Computed values

HfTi2N3 [I4/mmm] | SevenNet-0 (machine-learned potential) | average volume per atom: 10.4 A^3/atom
Ba2FeNbO6 [P4/mmm, no. 123], P4/mmm site ordering, fraction of unlike pairs = 67% | PBE+U | theoretical energy gap: 0.85 eV